DFT results

| formula | symmetry | system | theory | remark | result |
|---|---|---|---|---|---|
| Si(111), with one CH3 on each top Si atom | - | etch step (*Si)3Si(CH3) + HF(g) + H2O(g) → (*Si)2SiF(CH3) + *SiH + H2O(g) (HF breaking the Si-Si back bond, with H2O as the proton's relay), 1.15 nm² cell | HSE06-D3(BJ)//r2SCAN+rVV10 with a ωB97M-V cluster correction | r2SCAN+rVV10 missed its lab check on barriers | energy barrier from the adsorbed reactants to the transition state 3.37 eV; transition-state energy relative to the separated reactants 2.78 eV; reverse barrier height measured from the adsorbed product state 2.89 eV |
| Cl substituting for Si at the coincidence interface of tetragonal WSi2(110) with Si-terminated 3C-SiC(111) | - | substituting on the most open Si site, one solute atom per 0.71 nm², matched at 4:9 surface cells, rotated by 0.2°, SiC strained by -1.7% and -2.5% | DFT (r2SCAN) | not checked against measurements; an idealized interface, with no sites tried inside the SiC | segregation energy E_seg (zero: solute substituting in bulk WSi2, negative: bound) -3.62 eV |
| Sc_Al–V_N pair at the 180° domain wall lying in the (11-20) plane of wurtzite AlN | - | armchair-type inversion boundary, defect complex of charge +1 at fractional coordinates (0.333, 0.667, 0) and (0.333, 0.667, -0.5) of the nonpolar parent phase, one per 107 Å² of wall | r2SCAN on r2SCAN+rVV10 geometries | not checked against measurements; uncorrected for its images' field, which can attract the wall | domain-wall binding energy of the defect (positive = bound) 0.157 eV; abs(ΔE) between the two domains 0.214 eV |
| tetragonal (P42/nmc) HfO2 with Y on 12.5% of the cation sites, Ce on 6.25% of the cation sites and compensating vacancies on 3.12% of the O sites | - | stress-free, one quasi-random Hf26Y4Ce2O62 cell | DFT (r2SCAN) | the same calculation in r2SCAN+rVV10 missed its lab check; the polar phase is strongly distorted; the tetragonal cell is distorted, and is tetragonal only on average | relative energy (polar Pca2_1 phase = 0) 0.0 meV per formula unit |
| monoclinic aluminium tribromide | No. 14 | - | rev-vdW-DF2 | not checked against measurements | ΔfG at T = 200 °C, harmonic, referenced to Al(s) + Br2(g) at p(Br2) = 1 bar -1.050 eV atom⁻¹; ΔfG at T = 300 °C, harmonic, referenced to Al(s) + Br2(g) at p(Br2) = 1 bar -0.996 eV atom⁻¹; ΔfG at T = 400 °C, harmonic, referenced to Al(s) + Br2(g) at p(Br2) = 1 bar -0.943 eV atom⁻¹ |
| gas-phase dissociative electron attachment e⁻ + Al(nBu)Cl2 → AlCl2⁻ + nBu | - | - | ωB97M-V//ωB97X-D3(BJ) | not checked against measurements | thermochemical threshold Eth(0 K) 1.10 eV |
| gaseous BiBr | - | name: bismuth monobromide | ωB97X-D3(BJ) | - | Hirshfeld charge of the bismuth atom 0.21 e; Hirshfeld charge of the bromine atom -0.21 e; Hirshfeld ρs(Bi) 1.85; Hirshfeld ρs(Br) 0.15 |
| gas-phase reaction Hf(OMe)4(OH2) → Hf(OMe)4 + H2O | - | - | a collision-limit estimate on r2SCAN-D4//PBE0-D3(BJ) | not checked against measurements | log10 of an upper bound on the high-pressure rate constant in s⁻¹ at 200 °C 11.7; log10 of an upper bound on the high-pressure rate constant in s⁻¹ at 300 °C 12.5; log10 of an upper bound on the high-pressure rate constant in s⁻¹ at 400 °C 13.0 |
| amorphous HfO2 with a surface F density of 6.7 nm⁻² | - | butanethiol adsorbed, lateral cell area: 1.19 nm² | r2SCAN+rVV10 | includes a rearrangement of the surface; one patch of a glass that a learned potential made; the slab has a lower form | change in the surface-normal dipole moment per cell on adsorption, positive if its positive end is on the vacuum side 0.40 e Å; shift in the adsorption energy due to zero-point vibrations 0.06 eV; harmonic adsorption entropy at 250 °C and 1 bar -189 J/(mol K) |
| gas-phase dissociative ionization e⁻ + Hf(MeCp)(NMe2)2 → Hf(NMe2)2⁺ + MeCp + 2 e⁻ | - | - | PBE0-D3(BJ)//ωB97X-D3(BJ) | not checked against measurements | thermochemical threshold Eth(0 K) 9.79 eV |
| clean Ru(0001) surface | - | reaction RuO4 → RuO3* + O* at a full inhibitor layer of ethanethiol (bound by EtSH → C2H5S* + ½ H2; 6.3 per nm²), less one molecule per cell,, lateral cell area: 1.57 nm² | r2SCAN+rVV10 | an unconfirmed saddle; the inhibitors move aside, over an unknown barrier | partial charge of the reacting O atom at the transition state from Bader analysis -0.89 e |
| zinc-blende AlAs | F-43m | La on Al's site | DFT (r2SCAN) | - | QTAIM charge of the La atom with the defect in the 0 charge state 1.59 e |
| the reaction SiI3N(CH3)2* → N(CH3)2* + SiI3* on Si-terminated tetragonal WSi2(112) | - | - | harmonic transition-state theory on RPBE//rev-vdW-DF2 | only an estimate, as no saddle converged; further bonds break past the saddle; the reactant is unbound in this method, so this means little | 200 °C forward rate constant, log10(k/s⁻¹) 9.6; 300 °C forward rate constant, log10(k/s⁻¹) 10.1; 400 °C forward rate constant, log10(k/s⁻¹) 10.4 |
| hydrogenated amorphous silicon carbide (SiC:H) with 42% H (modelled as Si40C44H60) | - | one H2 molecule, at one cell's lowest site, centred 2.37 Å from the nearest atom of the undisturbed glass, closest contact H to H 2.11 Å | rev-vdW-DF2 on r2SCAN+rVV10 geometries | not checked against measurements; the glass is a bond-switching model | energy of solution from the gas phase (negative if energetically favourable) -0.08 eV |
| reaction [Hf(OH)2(H2O)6]²⁺ + H3PO4 ⇌ [Hf(HPO4)(H2O)6]²⁺ + 2 H2O in aqueous solution | - | ligand, in any protonation state: phosphate | r2SCAN-D4/SMD//B3LYP-D4 with 12 explicit outer waters | not checked against measurements, and ωB97M-V/SMD's mean absolute error on binding constants is 1.8 log units | logarithmic equilibrium constant log K at 25 °C 4.8 |
| low-density a-InGaZnO4 model with ρ = 4.75 g·cm⁻³ | - | O atom (bonded to 1 In, 1 Ga and 1 Zn; to 2 In, 1 Ga and 1 Zn without the defect; 2.85 Å from the defect) at an O vacancy (charge +2; the missing O was bonded to 1 In, 1 Ga and 2 Zn; nearest metals Zn at 2.0 Å, Ga at 2.1 Å, Zn at 2.1 Å, In at 2.9 Å and Zn at 3.1 Å) | LAK on r2SCAN geometries | such values missed their lab check; a learned potential made the glass | C_Q(¹⁷O) 4.51 MHz |
| LaCl3(10-10) | - | reaction La(hfac)* + Cl* + Hhfac(g) → La(hfac)2* + HCl(g) at a top La atom (originally bonded to 8 Cl), 1.96 nm² cell | r2SCAN+rVV10 | not checked against measurements | reaction energy of ligand uptake -0.33 eV |
| XeF2 adsorbed on amorphous SiO2 with 4.1 Si-CH3 per nm² | - | coverage 0.69 per nm², intact | r2SCAN+rVV10 | one small patch, and a learned potential made the glass; at best metastable, as a reacted form is lower in r2SCAN+rVV10 | distortion energy of the surface on adsorption 0.06 eV; adsorbate distortion energy 0.00 eV; interaction energy of the deformed adsorbate and surface -0.55 eV; change in nonlocal dispersion energy on adsorption -0.36 eV; ΔE_ZPE on adsorption 0.02 eV; maximum adsorbate vibrational wavenumber (harmonic approximation) 523 cm^-1 |
| gas-phase reaction Co(MeCp)(cod) + H2 → CoH(cod) + MeCpH | - | cod: 1,5-cyclooctadiene | transition-state theory on ωB97M-V//PBE0-D3(BJ) | not checked against measurements; spin-contaminated; the products need a change of spin; oxidative addition wasn't searched | log10 k_eff (s⁻¹) per molecule at 100 Pa co-reactant pressure and 200 °C -20.7; log10 k_eff (s⁻¹) per molecule at 100 Pa co-reactant pressure and 300 °C -16.3; log10 k_eff (s⁻¹) per molecule at 100 Pa co-reactant pressure and 400 °C -13.2 |
| gas-phase dissociative electron attachment e⁻ + InMe(OiPr) → In(OiPr) + CH3⁻ | - | - | r2SCAN-D4//ωB97X-D3(BJ) | not checked against measurements | thermochemical threshold Eth(0 K) 0.78 eV |
| reaction [Cu(C2O4)(H2O)4](aq) ⇌ [Cu(C2O4)(OH)(H2O)2]⁻(aq) + H2O + H⁺(aq) | - | ligand, in any protonation state: oxalate | r2SCAN-D4/SMD//B3LYP-D4 with 12 explicit outer waters | the same calculation in ωB97M-V/SMD missed its lab check; the method's mean absolute error on like measurements is 2.6 log units | acidity constant pK_a at 25 °C 6.1 |
| wurtzite Al0.67Sc0.33N with Mg on 8.33% of the cation sites and Ti on 8.33% of the cation sites | - | stress-free, one quasi-random Al24Sc16Ti4Mg4N48 cell | DFT (r2SCAN) | not checked against measurements | unit-cell dimension a 3.323 Å; lattice parameter c 4.957 Å |
| the reaction C2H2* → CHC* + H* on Al/Co-terminated CoAl(110) | - | - | rev-vdW-DF2 | not checked against measurements | ΔE of reaction with adsorbates at infinite separation 0.25 eV |
| the aqueous cleavage of the Ti-O bond of Ti(OH)3-OTi(OH)3 (a cluster model of TiO2) by H2SO4 | - | 3 further explicit waters, etchant at 1 mol/L, its parts already together, a path on which the metal first binds the new group | PBE0-D3(BJ)/SMD//B3LYP-D4 | this method missed its lab check; in ωB97M-V/SMD it lies below a neighboring minimum, so is no barrier from that side; includes the metal's uptake of water; the metal may hold too few waters; forms with a further bridge, which can be much lower, were left out | ΔG‡(TS2) with respect to the separated reactants for Ti–O bond scission at 25 °C -8.4 kJ mol⁻¹ |